r2SCAN+rVV10 on rescaled rev-vdW-DF2 geometries predicts that inward C diffusion at W(100) (1.2 C atoms per nm², from the lowest-energy adsorption site to the lowest-energy subsurface site at depth ≤ 2.15 Å) (remark: the same calculation in rev-vdW-DF2 missed its lab check) has an overall activation energy (no ZPE) of 2.78 eV.

BEEF-vdW on rescaled rev-vdW-DF2 geometries gives inward diffusion of F at the Al-terminated NiAl(100) surface (1.5 F atoms/nm², from its most stable site up to 2.15 Å deep to that 2.15 to 4.3 Å deep) (remark: not checked against measurements) an overall activation energy (no ZPE) of 1.04 eV.

RPBE//r2SCAN+rVV10 gives the reaction Si-H* + Mn(iPr-amd)2 → Si-Mn(iPr-amd)* + HiPr-amd (ligand exchange on a hydrogen-ended surface; iPr-amd = N,N'-diisopropylacetamidinato) on H-terminated Si(100)-(2×1) with one H per dimer atom (1.18 nm² simulation cell) (remark: not checked against measurements) an overall reaction barrier, maximum energy rise from any state to a subsequent state, including product desorption of 2.68 eV.

BEEF-vdW on rescaled rev-vdW-DF2 geometries gives migration of the O atom deeper into ScSi at its Sc-terminated (010) surface (lattice constants c < a < b, 1.7 O atoms/nm², from the most stable on-surface site down to the most stable site within 2.15 Å of the surface) (remark: not checked against measurements; run without spin, though it may be magnetic) an overall activation energy (no ZPE) of 2.43 eV.

BEEF-vdW on rescaled rev-vdW-DF2 geometries gives outward migration of hydrogen at the Rh(211) stepped surface (1.4 hydrogen atoms per square nanometer, reaching the best surface site from the best buried site no deeper than 2.15 Å) (remark: the same calculation in rev-vdW-DF2 missed its lab check) an overall activation energy (no ZPE) of 0.07 eV.

r2SCAN+rVV10 predicts that the ligand transfer F* + Al(C2H5)3 → C2H5* + AlF(C2H5)2, which hands C2H5 to a top Zn atom (originally bonded to 4 F and 1 O) on fluorinated wurtzite ZnO(10-10), with 11.9 F per nm² (1.34 nm² cell) (remark: this method missed its lab check on barriers; a higher saddle may lie on the way; a lower path may exist; a more strongly bound state lies off this path; its electronic state is in doubt; the surface is metastable, as it has a lower form) has an overall activation energy with desorption included, taken as the largest climb from any state to a later one of 1.82 eV.

r2SCAN+rVV10 predicts that the ligand transfer F* + SiHCl(CH3)2 → H* + SiFCl(CH3)2, which hands H to a top Zr atom (originally bonded to 5 F and 3 O) on fluorinated monoclinic ZrO$_2$($\bar{1}$11) surface at a F coverage of 18.0 nm⁻² (in-plane supercell area: 1.33 nm2) (remark: this method missed its lab check on barriers; the product has a lower form; the starting site has a lower form; the surface is metastable, as it has a lower form) has an overall activation energy with desorption included, taken as the largest climb from any state to a later one of 1.42 eV.

HSE06-D3(BJ)//r2SCAN+rVV10 predicts that the reaction O-H* + Ti(NEtMe)4 → O-Ti(NEtMe)3* + HNEtMe (first ligand exchange) on hydroxylated (001) surface of anatase TiO$_2$, bearing 4.7 terminal OH groups per square nanometre (1.28 nm² simulation cell) (remark: r2SCAN+rVV10 missed its lab check on barriers; no saddle was found) has an overall reaction barrier, maximum energy rise from any state to a subsequent state, including product desorption of 0.00 eV.

rev-vdW-DF2//r2SCAN+rVV10 gives the ligand transfer F* + TiCl4 → Cl* + TiFCl3, which hands Cl to a top Hf atom (originally bonded to 5 F and 3 O; already with 2 Cl in place of as many F; already 2.8 Å from its original site) on fluorinated monoclinic HfO$_2$($\bar{1}$11) surface at a F coverage of 18.3 nm⁻² (in-plane supercell area: 1.31 nm2) (remark: r2SCAN+rVV10 missed its lab check on barriers; a higher saddle may lie on the way; a ligand has nearly transferred in the adsorbed state; a lower path may exist; a more strongly bound state lies off this path; includes a rearrangement after desorption; the barrier may be largely the molecule's release from another site; the starting surface has a lower form; the surface is metastable, as it has a lower form) an overall activation energy with desorption included, taken as the largest climb from any state to a later one of 1.40 eV.

RPBE//r2SCAN+rVV10 gives the ligand transfer F* + B(CH3)3 → CH3* + BF(CH3)2, which hands CH3 to a top In atom (originally bonded to 6 F) on InF$_3$(01$\bar{1}$2) (in-plane supercell area: 1.17 nm2) (remark: r2SCAN+rVV10 missed its lab check on barriers; a more strongly bound state lies off this path) an overall activation energy with desorption included, taken as the largest climb from any state to a later one of 0.49 eV.

RPBE on rescaled rev-vdW-DF2 geometries gives hydrogen outdiffusion at the ruthenium (10$\bar{1}$0) surface (14.4 at./nm² of adsorbed H (10 per simulation cell), weakest-bound atom migrating from the deeper (2.15–4.3 Å) to the shallower (≤ 2.15 Å) subsurface region, most stable site in each, others as surface spectators) (remark: not checked against measurements) an overall activation energy (no ZPE) of 0.74 eV.

HSE06-D3(BJ)//r2SCAN+rVV10 gives the reaction O-Hf(C5H5)(NMe2)2* + H2O → O-Hf(C5H5)(NMe2)(OH)* + HNMe2 (co-reactant's ligand exchange; following O-H* + HfCp(NMe2)3 → O-Hf(C5H5)(NMe2)2* + HNMe2; the grafted Hf is bonded to two O of the surface) on amorphous InGaZnO$_4$ with 6.9 OH/nm² (1.16 nm² simulation cell) (remark: r2SCAN+rVV10 missed its lab check on barriers; a higher saddle may lie on the way; a lower path may exist; one patch of a glass that a learned potential made; the path ends above the lowest product, and the step's own rise may be far lower; the saddle may be that of another motion) an overall reaction barrier, maximum energy rise from any state to a subsequent state, including product desorption of 1.71 eV.

HSE06-D3(BJ)//r2SCAN+rVV10 predicts that the etch step *YF2 + *O + HF(g) + H2O(g) → *YF2-F + *O-H + H2O(g) (HF splitting its H-F bond over YF2 and O, with H2O as the proton's relay) on bixbyite Y$_2$O$_3$(111) fluorinated to 9.3 F nm⁻² (one Y whose initial neighbour distances are O 2.20, O 2.22, O 2.28, O 2.33, F 2.29, F 2.38 Å, in a 1.94 nm² cell) (remark: not checked against measurements; no saddle was found; the barrier from the intact adsorbed state is unknown; the surface has many forms, and lower ones may exist) has an effective barrier (largest energy rise from an earlier to a later state along the pathway, including desorption) of 0.58 eV.

ωB97M-V//r2SCAN+rVV10 predicts that the reaction N-H* + N-AlCl2* → (N)2AlCl* + HCl (later ligand exchange; following N-H* + AlCl3 → N-AlCl2* + HCl; the grafted Al is bonded to one N and two NH2 of the surface) on AlN(10$\bar{1}$0), outermost Al atoms each bonded to one NH$_2$, outermost N atoms each bonded to one H (0.93 nm² simulation cell) (remark: r2SCAN+rVV10 missed its lab check on barriers; may be largely strain; other bonds change too; the path ends above the lowest product, and the step's own rise may be far lower; the saddle may be that of another motion) has an overall reaction barrier, maximum energy rise from any state to a subsequent state, including product desorption of 3.19 eV.

rev-vdW-DF2//r2SCAN+rVV10 predicts that the reaction O-SiH2(NHtBu)* + OH → O-SiH(NHtBu)* + H2O (hydrogen abstraction by a radical; following O-H* + SiH2(NHtBu)2 → O-SiH2(NHtBu)* + tBuNH2; the grafted Si is bonded to one O of the surface) on α-cristobalite SiO$_2$(101) slab with 4.9 single Si–OH groups per square nanometer of surface (computational cell spanning 1.63 nm^2) (remark: not checked against measurements; no saddle was found) has an effective barrier with desorption included (largest climb from any state to a later one along the reaction path) of 0.16 eV.

ωB97M-V//r2SCAN+rVV10 predicts that the ligand transfer F* + BCl3 → Cl* + BFCl2, which hands Cl to a top Sn atom (originally bonded to 6 F; already with 2 Cl in place of as many F) on SnF$_4$(001) (in-plane supercell area: 1.65 nm2) (remark: r2SCAN+rVV10 missed its lab check on barriers; includes a rearrangement after desorption) has an overall activation energy with desorption included, taken as the largest climb from any state to a later one of 0.58 eV.

HSE06-D3(BJ)//r2SCAN+rVV10 gives the etch step *Al + *OH + HF(g) + NH3(g) → *Al-F + H2O(g) + NH3(g) (HF turning OH into H2O, with NH3 as the proton's relay) on α-Al$_2$O$_3$(1$\bar{1}$02) covered by 4.1 terminal OH and 4.1 bridging OH groups per nm² (lateral cell size: 1.22 nm²) (remark: not checked against measurements; a barrierless path may exist; a better way to the gas may need less; a higher saddle may lie on the way; the saddle covers only a later part of the step) an effective barrier (largest energy rise from an earlier to a later state along the pathway, including desorption) of 2.65 eV.

RPBE//r2SCAN+rVV10 gives the ligand transfer F* + AlCl3 → Cl* + AlFCl2, which hands Cl to the added Al atom (originally bonded to 5 F) on α-AlF3(01-12) with one added AlF3 unit (1.92 nm² cell) (remark: r2SCAN+rVV10 missed its lab check on barriers; a higher saddle may lie on the way; a lower path may exist; a more strongly bound state lies off this path; the barrier may be largely the molecule's release from another site) an overall activation energy with desorption included, taken as the largest climb from any state to a later one of 1.20 eV.

HSE06-D3(BJ)//r2SCAN+rVV10 gives the ligand transfer F* + BBr3 → Br* + BFBr2, which hands Br to a top Al atom (originally bonded to 4 F and 2 O) on amorphous-phase AlOF (in-plane supercell area: 1.39 nm2) (remark: r2SCAN+rVV10 missed its lab check on barriers; a lower path may exist; includes a rearrangement after desorption; one site of one small amorphous model; the saddle may be that of another motion; the starting site has a lower form) an overall activation energy with desorption included, taken as the largest climb from any state to a later one of 1.05 eV.

HSE06-D3(BJ)//r2SCAN+rVV10 predicts that the etch step (*As)2(*AsH)GaBr → the surface without it + GaBr(g) (GaBr leaving; once the site has reacted with 1 HBr) on bare GaAs(110) (1.35 nm² cell) (remark: not checked against measurements; a spin crossing wasn't calculated; it's only for a move to another site; the saddle may be that of another motion) has an effective barrier (largest energy rise from an earlier to a later state along the pathway, including desorption) of 3.11 eV.

BEEF-vdW on rescaled rev-vdW-DF2 geometries gives O diffusion into the Al/Ru-terminated RuAl(110) surface (most weakly bound O adatom at a coverage of 10.5 atoms/nm² (8 per cell), the rest remaining adsorbed, from its most stable surface site to its most stable subsurface site within 2.15 Å of the surface) (remark: not checked against measurements; the saddle leads to a state with another adatom moved) an overall activation energy (no ZPE) of 1.23 eV.

BEEF-vdW on rescaled rev-vdW-DF2 geometries predicts that outward migration of boron at the Ir(211) stepped surface (1.4 B atoms/nm², from the lowest-energy site at a depth of 2.15–4.3 Å to the lowest-energy site within 2.15 Å below the surface) (remark: not checked against measurements) has an overall activation energy (no ZPE) of 1.74 eV.

BEEF-vdW on rescaled rev-vdW-DF2 geometries predicts that inward diffusion of F at the Co/Si-terminated CoSi(100) surface (the most weakly bound atom of an adsorbed layer of 5.1 F atoms/nm² (4 per cell), with the others left on the surface, from its most stable site on the surface to that up to 2.15 Å deep) (remark: not checked against measurements; the saddle leads to a state with another adatom moved) has an overall activation energy (no ZPE) of 4.80 eV.

rev-vdW-DF2 gives B diffusion into the Si/Ti-terminated Ti$_5$Si$_3$(0001) surface (2.1 × 10¹⁴ B atoms/cm², migration from the most favorable site no deeper than 2.15 Å to the most favorable one 2.15–4.3 Å deep) (remark: not checked against measurements) an overall activation energy (no ZPE) of 3.42 eV, a ΔZPE‡ of -0.04 eV and a ν$_0$(300 °C) of 9.2e+12 s⁻¹.